Computed values

1. gas-phase dissociation SnEt3Cl⁺ → SnEt3 + Cl⁺: ωB97M-V//ωB97X-D3(BJ) (remark: not checked against measurements) dissociation energy at 0 K 8.85 eV
2. RhClBr2⁻(g) → RhClBr⁻(g) + Br(g): ωB97M-V//ωB97X-D3(BJ) (remark: not checked against measurements; a ground state's spin is unsure) dissociation energy at 0 K 2.24 eV
3. the gas-phase dissociation SnMe3Ph⁻ → SnMe3 + Ph⁻: ωB97M-V//ωB97X-D3(BJ) (remark: not checked against measurements; the ion is at best metastable) dissociation energy at 0 K 1.70 eV
4. gas-phase dissociation ZnEtF⁺ → ZnF⁺ + C2H5: ωB97M-V//ωB97X-D3(BJ) (remark: not checked against measurements) dissociation energy at 0 K 2.60 eV
5. gas-phase dissociation TiMeF2⁻ → TiF2 + CH3⁻: ωB97M-V//ωB97X-D3(BJ) (remark: not checked against measurements; a ground state's spin is unsure) dissociation energy at 0 K 3.57 eV
6. VCl3(NCO)⁺ → VCl2(NCO)⁺ + Cl (gas phase): ωB97M-V//ωB97X-D3(BJ) (remark: not checked against measurements) dissociation energy at 0 K 2.83 eV
7. gas-phase dissociation HfCpF3⁺ → HfCpF2 + F⁺: ωB97M-V//ωB97X-D3(BJ) (remark: not checked against measurements) dissociation energy at 0 K 14.86 eV
8. gas-phase dissociation NiCp(allyl)⁺ (rearranged) → Ni(allyl) + Cp⁺: ωB97M-V//ωB97X-D3(BJ) (remark: not checked against measurements) dissociation energy at 0 K 5.31 eV